Calculated properties

With r²SCAN+U, we obtain for CaLa3Co2O8 (Cm) a conduction-band effective mass of 2.60 m_0.

With DFT-r2SCAN, we obtain for titanite (calcium titanium silicate) (C2/c) a conduction-band effective mass of 2.00 m_0.

With DFT-r2SCAN, we obtain for CaYPuO6 (P-31c) a conduction-band effective mass of 20.00 m_0.

Calculations on Fr3Rb2AtO6 (C2/m) with DFT-r2SCAN yield a conduction-band effective mass of 0.52 m_0.

Calculations on Si(CN2)2 (Pn-3m) with DFT-r2SCAN yield a conduction-band effective mass of 1.50 m_0.

Calculations on C12H10Br4Hg2N4 (P-1) with r²SCAN+rVV10 yield a conduction-band effective mass of 4.40 m_0.

With DFT-r2SCAN, we obtain for verneite (Na2Ca3Al2F14) a conduction-band effective mass of 0.60 m_0.

With DFT-r2SCAN, we obtain for LiRhSe2 (P-3m1) a conduction-band effective mass of 0.51 m_0.

With DFT-r2SCAN, we obtain for tetragonal cesium bifluoride a conduction-band effective mass of 0.53 m_0.

Calculations on CsLu(SeO4)2 (P-3) with DFT-r2SCAN yield a conduction-band effective mass of 0.62 m_0.

Calculations on K2PuO4(O2) (C2/m) with DFT-r2SCAN yield a conduction-band effective mass of 34.00 m_0.

With DFT-r2SCAN, we obtain for Ca3O2(AsO4) (Cmc21) a conduction-band effective mass of 3.00 m_0.

With r²SCAN+rVV10, we obtain for C12H11N5O2S (Pc) a conduction-band effective mass of 7.50 m_0.

With r²SCAN+U, we obtain for CeSmO2Cl2 (P4mm) a conduction-band effective mass of 1.90 m_0.

With r²SCAN+rVV10, we obtain for RbSr2US5 (Immm) a conduction-band effective mass of 4.60 m_0.

Calculations on strontium nickel niobate (P-3m1) with r²SCAN+U yield a conduction-band effective mass of 1.20 m_0.

With DFT-r2SCAN, we obtain for rhombohedral neodymium aluminum borate a conduction-band effective mass of 3.00 m_0.

Calculations on CsGa3(SeO3)2F6 (P63mc) with DFT-r2SCAN yield a conduction-band effective mass of 4.70 m_0.

Calculations on K2RaNb2O7 (I4/mmm) with DFT-r2SCAN yield a conduction-band effective mass of 0.49 m_0.

Calculations on Cs3AsO3S (P21/m) with r²SCAN+rVV10 yield a conduction-band effective mass of 0.46 m_0.

Calculations on Ba2GeBi2 (P21/c) with r²SCAN+rVV10 yield a conduction-band effective mass of 0.45 m_0.

With r²SCAN+rVV10, we obtain for K5CaTaP4 (Cc) a conduction-band effective mass of 4.00 m_0.

Calculations on PbYGaCl6 (P42nm) with r²SCAN+rVV10 yield a conduction-band effective mass of 1.00 m_0.

With r²SCAN+rVV10, we obtain for Rb2LiNp2S6 (C2/m) a conduction-band effective mass of 4.10 m_0.